We ran RPBE on the (1 1 1) facet of Pd6In2B (space group Fm-3m) (remark: on (111), next to Pd) and found that its barrier to splitting gaseous CH4 in RPBE is 1.48 eV, its transition-state energy for splitting CH4 in RPBE is 1.48 eV and its energy of CH4's fragments side by side in RPBE is 1.01 eV.
We ran RPBE on the (1 1 0) facet of Y2RuRh (space group Fm-3m) (remark: on (110), C next to Ru and Y, H to Ru) and found that its barrier to splitting gaseous CH4 in RPBE is 0.52 eV and its transition-state energy for splitting CH4 in RPBE is 0.52 eV.
When the (0001) facet of Mg2RhCu3 (space group R-3m) is calculated with RPBE (remark: on the Mg side of (0001), next to Rh), the barrier to splitting gaseous CH4 in RPBE is 0.95 eV and the transition-state energy for splitting CH4 in RPBE is 0.95 eV.
When the (010) surface of Y2ScNi (space group Pnma) is calculated with RPBE (remark: on (010), next to Y), the barrier to splitting gaseous CH4 in RPBE is 0.77 eV and the transition-state energy for splitting CH4 in RPBE is 0.77 eV.
When the (001) surface of SnIr2Te2S (space group P21) is calculated with RPBE (remark: on (001), next to Ir), the barrier to splitting gaseous CH4 in RPBE is 0.68 eV, the transition-state energy for splitting CH4 in RPBE is 0.68 eV and the energy of CH4's fragments side by side in RPBE is 0.43 eV.
We ran RPBE on the (0001) facet of Y5Ge3 (space group P63/mcm) (remark: on (0001), next to Y) and found that its barrier to splitting gaseous CH4 in RPBE is 0.94 eV, its barrier to splitting adsorbed CH4 in RPBE is 1.03 eV, its transition-state energy for splitting CH4 in RPBE is 0.94 eV and its energy of CH4's fragments side by side in RPBE is -0.48 eV.